{"compound": "Sn-doped a-Ti0.50Si0.50/Si contact sample 7 (dopant on Si site 1, layer 1, coordination: 3 Ti + 3 Si)", "method": "r²SCAN (VASP, relaxed, k points: 4, spin orbit: False)", "E_seg (bulk → site) [eV]": -0.05, "n-SBH change [eV]": -0.058, "excess volume introduced by the dopant [Å³]": 9.87}
{"compound": "As-on-Ge defect in atomic layer 2 (site 3, next to 1 Ge and 3 Si atoms) of the Si0.5Ge0.5/amorphous Ti0.33(Si,Ge)0.67 junction, sample 3", "method": "r²SCAN (VASP, relaxed)", "E_seg (bulk → site) [eV]": -0.67, "n-SBH change [eV]": -0.579, "excess volume introduced by the dopant [Å³]": -1.82}
{"compound": "Se for Si in the film (site 6, with 7 Ti and 2 Si as neighbours) at a contact of amorphous Ti0.50Si0.50 on Si, wide sample 3", "method": "r²SCAN (our DFT code, on VASP's structure)", "E_seg (bulk → site) [eV]": -1.21, "n-SBH change [eV]": 0.038}
{"compound": "substitutional B on Si site 2 of plane 4, with 4 Si nearest neighbors, in sample 10 of an amorphous Ti0.50Si0.50 contact to Si", "method": "r²SCAN (VASP, relaxed)", "E_seg (bulk → site) [eV]": -0.3, "n-SBH change [eV]": 0.801, "excess volume introduced by the dopant [Å³]": -11.4}
{"compound": "P_Si at the a-Ti0.62(Si,Ge)0.38/Si0.5Ge0.5 contact (sample 2, plane 2, site 3, neighbors: 1 Ti, 2 Ge, 2 Si)", "method": "HSE06 + spin-orbit coupling", "E_seg (bulk → site) [eV]": -0.75, "n-SBH change [eV]": -0.200}